First-principles data

AsPd₇ [Fm-3m]
functional: r2SCAN
ε1 at 633 nm: -12
imaginary permittivity ε″ at 633 nm: 28

BaGaMg₂Pd [P4/mmm]
functional: r2SCAN
ε1 at 633 nm: 11
imaginary permittivity ε″ at 633 nm: 18

Cu₂GeHgSe₃Te [Cm]
functional: r2SCAN+rVV10
ε1 at 633 nm: 7.4
imaginary permittivity ε″ at 633 nm: 7.4

Rh₅Sb [Cmmm]
functional: r2SCAN
ε1 at 633 nm: -14
imaginary permittivity ε″ at 633 nm: 30

Al₅Zn₃ [P-1]
functional: r2SCAN
ε1 at 633 nm: -51
imaginary permittivity ε″ at 633 nm: 28

Hf₂MnZn [P4/mmm]
functional: r2SCAN
ε1 at 633 nm: 12
imaginary permittivity ε″ at 633 nm: 23

CaPt3Ga2 [P6/mmm]
functional: r2SCAN
ε1 at 633 nm: -8.3
imaginary permittivity ε″ at 633 nm: 12

Ir₄RhW [Cmmm]
functional: r2SCAN
ε1 at 633 nm: -8.6
imaginary permittivity ε″ at 633 nm: 49

AuPtZr₄ [P4/mcc]
functional: r2SCAN
ε1 at 633 nm: -6.8
imaginary permittivity ε″ at 633 nm: 19

SbScTeY [R3m]
functional: r2SCAN+rVV10
ε1 at 633 nm: 8.3
imaginary permittivity ε″ at 633 nm: 9.0

Au₃PdTi₈ [P4/mmm]
functional: r2SCAN
ε1 at 633 nm: -3.1
imaginary permittivity ε″ at 633 nm: 27

VMnIrZn [F-43m]
functional: r2SCAN
ε1 at 633 nm: 6.5
imaginary permittivity ε″ at 633 nm: 17

Au₄Nb₅Pd [P4/mmm]
functional: r2SCAN
ε1 at 633 nm: -9.0
imaginary permittivity ε″ at 633 nm: 18

PdSi₃Y₂ [Imm2]
functional: r2SCAN
ε1 at 633 nm: 2.2
imaginary permittivity ε″ at 633 nm: 14

Ga₅Ru₆V [Immm]
functional: r2SCAN
ε1 at 633 nm: 6.3
imaginary permittivity ε″ at 633 nm: 21

Ag₅Se₂Te₂ [C2/m]
functional: r2SCAN+rVV10
ε1 at 633 nm: 6.4
imaginary permittivity ε″ at 633 nm: 8.4

AlBaGaPd [R3m]
functional: r2SCAN
ε1 at 633 nm: -3.3
imaginary permittivity ε″ at 633 nm: 7.1

RuY₄Zn₃ [P4/mmm]
functional: r2SCAN
ε1 at 633 nm: -0.27
imaginary permittivity ε″ at 633 nm: 17

BaCaPtSr₂ [P4/mmm]
functional: r2SCAN
ε1 at 633 nm: -2.9
imaginary permittivity ε″ at 633 nm: 9.7

B₂OsTb [Pnma]
functional: r2SCAN
ε1 at 633 nm: 9.1
imaginary permittivity ε″ at 633 nm: 19

LaSbTe [P4/nmm]
functional: r2SCAN+rVV10
ε1 at 633 nm: 3.8
imaginary permittivity ε″ at 633 nm: 4.2

Al₃MgPt [Pnma]
functional: r2SCAN
ε1 at 633 nm: -8.3
imaginary permittivity ε″ at 633 nm: 27

CoIr₃ [Imm2]
functional: r2SCAN
ε1 at 633 nm: -7.5
imaginary permittivity ε″ at 633 nm: 42

Fe2TiGe [P4/mmm]
functional: r2SCAN
ε1 at 633 nm: 1.4
imaginary permittivity ε″ at 633 nm: 21